Calculated properties

Task: estimate the GGA-PBEsol result for Cl4 Rb2 Zn1 (I4/mmm, No. 139).
Answer: computed E_g (direct) 3.679 eV

Task: estimate the rev-vdW-DF2 result for SrY2F8 (C2/m) (-1.5% uniaxial strain along [001]).
Answer: computed E_g (direct) 7.108 eV

Q: What does HSE06 give for Cd1 I1 Li1 Se1 (R3m, No. 160) (in the unit cell of LiHgSeI)?
A: The computed E_g (direct) is 2.283 eV.

Q: What does GGA-PBEsol give for Cl1 K1 O2 Se1 (P21/m, No. 11)?
A: The computed E_g (direct) is 1.954 eV.

Q: What does HSE06 give for InGa4P5 (I-4)?
A: The computed E_g (direct) is 2.438 eV.

Task: estimate the HSE12 result for Cd1 Pb3 Se4 (C2/m, No. 12).
Answer: computed E_g (direct) 1.497 eV

Q: What does B1WC give for Ba2 La1 O6 Ta1 (R-3, No. 148) (biaxially strained by +2.4% in the (10-10) plane)?
A: The computed E_g (direct) is 4.998 eV.

Q: What does GAM give for Cl2 I1 Na1 (P63/mmc, No. 194)?
A: The computed E_g (direct) is 1.306 eV.